Task: estimate the HSE06 on r2SCAN geometries result for a Ga atom (bonded to 4 O at 1.82 to 1.87 Å) in InGaZnO4 (amorphous, low density, 4.75 g/cm³) (defect-free, quenched sample 2) (remark: such values missed their lab check; a learned potential made the glass).
Answer: C_Q(⁷¹Ga) 24.4 MHz